Compound	System	Functional	avg. NN distance r$_{NN}$ [Å]	Extent of the slab's atomic coordinates along the surface normal [Å]	Separation of the closest pair of atoms [Å]
PbCl2-type BaCl$_2$ (010)	9.4 Å slab	GGA-PBE	3.070	8.271	3.041